Q: What does DFT (PBE) give for orthorhombic CCd3S [Pmmm]?
A: The energy of formation is 0.5 eV per atom.

Q: What does PET-OMat-S+D3(BJ) (machine-learned potential) give for orthorhombic S3TeW2 [Pmc2_1]?
A: The energy of formation is -0.7 eV per atom.

Q: What does DFT (PBE) give for orthorhombic H3SbZr [Cmcm]?
A: The energy of formation is -0.2 eV per atom.

Task: estimate the PET-OMat-S (machine-learned potential) result for tetragonal C2HfMo [P4/mmm].
Answer: energy of formation -0.4 eV per atom

Task: estimate the DFT (PBEsol) result for trigonal AuCu5Sn6 [P-3m1].
Answer: energy of formation -0.1 eV per atom

Q: What does DFT (PBEsol) give for orthorhombic Cd2Mg2SSeTe2 [Pmm2] (remark: doubtful: it includes the strain energy of another functional's geometry)?
A: The energy of formation is -0.7 eV per atom.

Task: estimate the LAK result for orthorhombic AlAsGaIn2P3 [Amm2].
Answer: energy of formation -0.5 eV per atom

Task: estimate the DFT (PBE) result for Mn5CuSe6 [R-3] (remark: not the ground state).
Answer: energy of formation -0.3 eV per atom

Task: estimate the RPBE result for rhombohedral AlCd3InO6 [R3m] (remark: doubtful: it includes the strain energy of another functional's geometry).
Answer: energy of formation -1.5 eV per atom

Q: What does PET-MAD-S 1.6 (machine-learned potential) give for tetragonal CuFGeP [P4/mmm]?
A: The energy of formation is -0.6 eV per atom.

Task: estimate the DFT (LDA) result for tetragonal Cu3MgPdV3 [P4mm].
Answer: energy of formation 0.1 eV per atom

Experimentally, O2Sn (tetragonal, P42/mnm) has a formation enthalpy of -580.7 kJ/mol, or -2.006 eV/atom (298 K).
Q: What does DFT (r2SCAN) give for anatase-type O2Sn [I4_1/amd]?
A: The energy of formation is -1.8 eV per atom.

Experiment gives BrNa (Fm-3m) a formation enthalpy of -361 kJ/mol (cubic, 298 K).
Q: What does PET-OMat-S+D3(BJ) (machine-learned potential) give for rock-salt BrNa?
A: The energy of formation is -1.8 eV per atom.

Q: What does LAK give for Sn3Si5 [R3m] (remark: doubtful: it includes the strain energy of another functional's geometry)?
A: The energy of formation is 0.2 eV per atom.

Task: estimate the MACE-MPA-0+D3(BJ) (machine-learned potential) result for PbGeO3 [Cmcm].
Answer: energy of formation -1.5 eV per atom

Q: What does PBE+U give for LiCa3VO6 [R-3c]?
A: The energy of formation is -3.0 eV per atom.